| formula | symmetry | system | functional | remark | result |
|---|---|---|---|---|---|
| gas-phase reaction [SrBr2]2 → 2 SrBr2 | - | - | a collision-limit estimate on ωB97M-V//PBE0-D3(BJ) | not checked against measurements | log10 of the upper-bound first-order rate constant (s⁻¹) in the high-pressure limit at 200 °C -5.7; log10 of the upper-bound first-order rate constant (s⁻¹) in the high-pressure limit at 300 °C -1.4; log10 of the upper-bound first-order rate constant (s⁻¹) in the high-pressure limit at 400 °C 1.7 |
| P21/c monoclinic phase of HfO$_{2}$ with In dopants on 3.12% of cation sites and Ta co-dopants on 3.12% | - | relaxed lattice parameters and positions (zero stress), one Hf$_{30}$InTaO$_{64}$ SQS, no configurational averaging | HSE06 | not checked against measurements | computed band gap (counting any defect levels) 5.26 eV |
| dirhodium phosphide (Rh$_{2}$P) | Fm$\bar{3}$m, cubic | - | RPBE + Boltzmann transport with electron-phonon scattering | the same calculation in r2SCAN missed its lab check | phonon contribution to the electrical resistivity at 295 K 4.40 μΩ·cm; λ$_{mfp}$ at 295 K, from ρλ/ρ$_{e}$-ph 22.4 nm |
| silanol-terminated α-quartz SiO$_{2}$(0001) slab (geminal SiOH: 9.7 nm⁻²) | - | Si atom (in C3H9Si; bonded to 3 C, and to O of the surface) of the adsorbed product of the step O-H* + SiMe3(NMe2) → O-SiMe3* + HNMe2, surface concentration Γ = 0.70 nm⁻² | r²SCAN+rVV10 | the product may have lower forms | Si-C bond distance 1.86 angstrom; d(Si–O_surf) 1.68 angstrom; height along the surface normal, measured from the adsorbate-free slab's topmost heavy atom 1.8 angstrom |
| the gas-phase dissociative ionization e⁻ + CoBr2 → CoBr + Br⁺ + 2 e⁻ | - | - | CCSD(T)//ωB97X-D3(BJ) | not checked against measurements | thermodynamic energy threshold E$_{thr}$ at 0 K 15.37 eV |
| pair of neutral H and Te atoms in vacuum | - | best candidate found for the electronic ground state | scalar-relativistic r²SCAN | - | ε$_{HOMO}$(R = 0.05 Å) -6.91 eV; ε$_{HOMO}$(R = 0.07 Å) -6.89 eV; ε$_{HOMO}$(R = 0.1 Å) -6.84 eV; ε$_{HOMO}$(R = 0.125 Å) -6.82 eV; ε$_{HOMO}$(R = 0.15 Å) -6.81 eV; ε$_{HOMO}$(R = 0.2 Å) -6.77 eV |
| Sc adatom on Al-terminated L12 Al3Sc(210) | - | ideal bulk truncation, energetically most favorable termination | PBEsol | the same calculation in r2SCAN missed its lab check on pure metals' adatoms; a lower path may exist; uses lower magnetic states in which it wasn't relaxed; this ideal face wouldn't be stable in equilibrium | migration barrier perpendicular to [001] 2.18 eV |
| carbon (C) | Fd$\bar{3}$m, cubic | Au$_{\mathrm{C}}$ defect, neutral charge state, spin moment 3 μ$_{B}$, defect density 1×10²⁰ cm⁻³ | r²SCAN + T-matrix and Boltzmann transport | this method missed its lab check; leaves out scattering by the defect's spin or reorientation | reduction in lattice thermal conductivity at 300 K 81 %; thermal resistivity increment ΔW (300 K) 1.8 m K/kW |
| bare, unpassivated (110) NiAl | - | C atom (bonded to 3 H and O) of intact adsorbed MeOH, surface concentration Γ = 1.08 nm⁻² | PBEsol ΔSCF on r²SCAN+rVV10 geometries | its lab check passed, but had no case like this | C 1s core-level binding energy (CLBE, Fermi-level reference, aligned to one measured peak) 286.72 eV |
| polar Pca2₁ ZrO$_{2}$ containing Sc on 6.25% of cation sites together with compensating O-site vacancies on 1.56% of O sites | - | +1% biaxial strain relative to the polar phase's (001) plane, lowest-energy orientation for this phase, one Zr$_{30}$Sc$_{2}$O$_{63}$ SQS cell | PBEsol | not checked against measurements | shortest lattice parameter of the pseudocubic cell 5.024 angstrom; pseudocubic lattice parameter b$_{pc}$, with a$_{pc}$ ≤ b$_{pc}$ ≤ c$_{pc}$ 5.100 angstrom; long-axis lattice parameter of the pseudocubic cell 5.299 angstrom |
| clean ruthenium (0001) surface | - | bis(ethylcyclopentadienyl)ruthenium adsorbed on a full inhibitor layer of 3-hexyne (bound by hexyne → C6H9* + ½ H2; 3.2 per nm²), less one molecule per cell,, slab cell with a surface area of 1.57 nm² | r²SCAN+rVV10 | - | d$_{min}$(H_molecule–H_inhibitor) 2.10 angstrom; height of the precursor's Ru relative to the undisturbed layer's topmost non-H atom 3.0 angstrom; Q$_{Bader}$(adsorbate) 0.01 e |
| rhombohedral LAO | - | Pt$_{\mathrm{i}}$ defect, optimal growth conditions for doping, Pt at 0 eV on a chemical-potential scale where the pure element is 0 | r²SCAN with HSE06 band edges | a lower state may be missing; the defect may not keep this charge in a larger cell; an unsure finite-size correction; not checked against measurements | E$_{f}$(q = +4, E$_{F}$ = E$_{VBM}$) 2.50 eV |
| intermetallic Hg$_{3}$Tl | Pm$\bar{3}$m, cubic | relaxed using the r2SCAN functional | HSE06 + Boltzmann transport with a constant mean free path | not checked against measurements | transverse Lorentz-force magnetoresistance Δρ/ρ (mean over three axes, B × MFP = 100 T nm) 1.8 %; transverse Lorentz-force magnetoresistance Δρ/ρ (mean over three axes, B × MFP = 1000 T nm) 31 %; relative resistivity change from orbital motion in a longitudinal magnetic field, averaged over three axes at Bℓ = 100 T nm 1.5 %; relative resistivity change from orbital motion in a longitudinal magnetic field, averaged over three axes at Bℓ = 1000 T nm 18 % |
| CH$_{3}$N(CH$_{2}$)NH$_{2}$* → CH$_{2}$N(CH$_{2}$)NH$_{2}$* + H* on Cu(111) | - | - | RPBE//rev-vdW-DF2 | not checked against measurements | surface reaction energy ΔE, each adsorbate in its own cell 0.54 eV |
| cation-codoped polar orthorhombic HfO$_{2}$ containing Gd (3.12% of cation sites) and Ta (3.12% of cation sites) | - | stress-free cell, one SQS of composition Hf$_{30}$GdTaO$_{64}$, uniform +P to -P reversal, polar ↔ spacer layers | r²SCAN+rVV10 | this method missed its lab check; another path to the same state is lower; real films switch at far lower fields | intrinsic switching field from the maximum slope of the energy path, forward 15.5 MV/cm; intrinsic coercive field for backward switching, from the steepest slope of the energy path 16.2 MV/cm |
| adsorbate-free Mo(110) | - | band of the antisymmetric C-H stretch of CH3 bonded to C (2 modes per cell) at the reacting site after the step EtSH → SEt* + H* (EtSH dissociates at a bond to H), A$_{cell}$ = 1.1 nm² | rev-vdW-DF2 | the product may have lower forms | mean length of the bonds involved in the stretch 1.102 angstrom |
| an isolated pair of neutral O and Au atoms | - | lowest electronic state found, spin-unrestricted | scalar-relativistic r²SCAN | - | N↑ − N↓ at 1.8 Å separation 1 |
| nickel monosilicide (NiSi) | Pnma, orthorhombic | Co$_{\mathrm{Si}}$ defect | r2SCAN | - | point-defect relaxation volume from a 192-site supercell calculation -0.4 Å3; shortest defect–Ni distance 2.39 angstrom; Co defect-atom offset from the site center, Δr 0.17 angstrom; QTAIM charge of the Co defect atom 0.27 e; m$_{loc}$(Co defect), sign relative to the total moment of the cell 1.87 μ_B |
| pair of neutral V and Nb atoms in vacuum | - | lowest state identified, spin-unrestricted SCF | scalar-relativistic r²SCAN | - | N↑ − N↓ at 1.2 Å separation 0.00; N↑ − N↓ at 1.3 Å separation 0.00; N↑ − N↓ at 1.4 Å separation 0.00; N↑ − N↓ at 1.5 Å separation 2; N↑ − N↓ at 1.6 Å separation 2 |
| rupture by the aqueous OH⁻ anion of the silicon-silicon bond in the Si(OSiH$_{3}$)$_{2}$(SiH$_{3}$)-SiH$_{3}$ cluster used to model silicon covered by its native oxide | - | explicit solvation by 3 further H2O, 1 mol dm⁻³ etchant, by an associative mechanism | LC-ωPBE-D3(BJ)/SMD//B3LYP-D4 | this method missed its lab check; rough, as its top isn't a saddle | ΔG‡ at 25 °C (maximum rise in G from the reactants or any prior minimum) 40.9 kJ mol⁻¹; log10(k$_{Eyring}$/s⁻¹) per bond at 25 °C with 1 mol/L etchant 5.6 |
| otherwise H-covered Si(001)-2×1 with unrebonded SB steps | - | reaction SiH3CH3(g) → SiH2CH3* + H* (dissociative adsorption) at two neighbouring atoms of a step's edge (bare Si and bare Si), 4.73 nm² cell | HSE06-D3(BJ)//r²SCAN+rVV10 | not checked against measurements | pre-reaction adsorption energy, negative when bound -0.45 eV; reaction energy relative to the separated reactants -2.56 eV |
| MoO$_{2}$Cl$_{2}$ on an unpassivated Ge(100) wafer surface, p(2×2) with buckled dimers | - | non-dissociative adsorption, θ = 0.78 nm⁻² | r²SCAN+rVV10 | this method missed its lab check | binding energy to the surface (negative if bound) -1.53 eV |
| wurtzite BeO | P63mc | interstitial Cu | r²SCAN with HSE06 band edges | a lower state may be missing; the carriers may be the host's own; such peaks were too low in GaN | PL band maximum ħω_max for radiative capture of a VBM hole in charge state -1 5.52 eV |
| amorphous phase of In-Ga-Zn-O with 1:3:2 cation stoichiometry | - | Zn atom (neighbours O at 1.96, 1.97, 1.98 and 2.04 Å; nearest metal Zn at 3.08 Å), sample 7, generated by quenching, no defect introduced | r²SCAN ΔSCF | not checked against measurements; a learned potential made the glass | Zn 2p BE shift vs. mean Zn BE of the defect-free film -0.01 eV |